When a (110) slab of Cr3 Pd7 in C2/m (14.9-Å-thick slab) is calculated with r²SCAN+rVV10 (remark: not the ground state), the DOS near EF (about ±0.2 eV) is 0.994 states/eV per atom, the near-EF spin polarization is 67.37 % and the largest local spin magnetic moment μ_spin is 3.743 μ_B.